First-principles data

At the WC level, LaAl4(100) surface (#139) (4.3 Å film) (remark: doubtful: it includes the strain energy of another functional's geometry) shows a surface energy per unit area of 1.16 J/m2.

At the PBEsol level, the (001) surface of KF (Fm-3m) (10.6 Å film) shows a surface energy per unit area of 0.19 J/m2.

According to PBE+D3(BJ), BiSb3SeTe5(010) surface (#8) (6.4 Å film) (remark: doubtful: it includes the strain energy of another functional's geometry) has a surface energy per unit area of 0.64 J/m2.

At the LDA level, rock-salt SnSe(001) surface (#225) (9.0 Å film) (remark: doubtful: it includes the strain energy of another functional's geometry) shows a surface energy per unit area of 0.36 J/m2.